Calculated properties

Mg1 Se3 Si1 (P2$_{1}$/c, monoclinic)
functional: r2SCAN+rVV10
C$_{11}$: 51.0 GPa
C$_{12}$: 22.0 GPa
C$_{13}$: 14.2 GPa
C$_{22}$: 61.2 GPa
C$_{23}$: 11.6 GPa
C$_{33}$: 39.4 GPa

V3GeN (Cmcm)
functional: r2SCAN
R at λ = 450 nm: 51 %
R at λ = 550 nm: 57 %
R at λ = 633 nm: 62 %
R at λ = 650 nm: 62 %